Computed values

With a dielectric-dependent hybrid + spin-orbit coupling, we obtain for the interface of barium zirconate with Ba0.5Ca0.5Zr0.25Hf0.75O3 on SrZr0.75Sn0.25O3(001) a valence-band offset (BaZrO3 minus Ba0.5Ca0.5Zr0.25Hf0.75O3) of 0.0729 eV, a computed Eg(BaZrO3) of 5.30 eV and a computed Eg(Ba0.5Ca0.5Zr0.25Hf0.75O3) of 5.91 eV.
Calculations on the interface of β-Al0.5Ga1.5O3 with β-Al1.5In0.5O3 on β-Ga2O3(−201) with a dielectric-dependent hybrid + spin-orbit coupling (remark: this method failed a lab check: barrier for holes) yield a valence-band offset (β-Al0.5Ga1.5O3 minus β-Al1.5In0.5O3) of 0.0662 eV.
Calculations on the interface of aluminum nitride with Al0.125Ga0.875N on Al0.5Ga0.5N(10−10) with HSE06 + spin-orbit coupling (remark: this method failed a lab check: barrier for holes) yield a valence-band offset (AlN minus Al0.125Ga0.875N) of -0.795 eV.
With a dielectric-dependent hybrid + spin-orbit coupling, we obtain for the interface of silver tantalate with lead titanate on PbTiO3(001) a valence-band offset (AgTaO3 minus PbTiO3) of -0.500 eV, a computed Eg(AgTaO3) of 3.33 eV and a computed Eg(PbTiO3) of 2.47 eV.
Calculations on the interface of Al0.125Ga0.875N with Al0.375Ga0.625N on GaN(10−10) with HSE06 + spin-orbit coupling (remark: this method failed a lab check: barrier for holes) yield a valence-band offset (Al0.125Ga0.875N minus Al0.375Ga0.625N) of 0.159 eV.
Calculations on BaZrO3/BaSn0.25Ti0.75O3 on LaInO3(001) with a dielectric-dependent hybrid + spin-orbit coupling yield a valence-band offset (BaZrO3 minus BaSn0.25Ti0.75O3) of -0.590 eV, a computed Eg(BaZrO3) of 5.27 eV and a computed Eg(BaSn0.25Ti0.75O3) of 3.34 eV.
With HSE06 + spin-orbit coupling, we obtain for the interface of germanium with AlP0.625Sb0.375 on Ge(110) a valence-band offset (Ge minus AlP0.625Sb0.375) of 0.770 eV, a computed Eg(Ge) of 0.716 eV and a computed Eg(AlP0.625Sb0.375) of 1.25 eV.
Calculations on Ge/GaP on In0.25Ga0.75P(110) with HSE06 + spin-orbit coupling yield a valence-band offset (Ge minus GaP) of 1.13 eV, a computed Eg(Ge) of 0.561 eV and a computed Eg(GaP) of 2.10 eV. Experiment gives the interface of Ge with GaP a valence band offset of 0.8 eV (in size, (110) face, amorphous Ge on GaP(110), photoemission).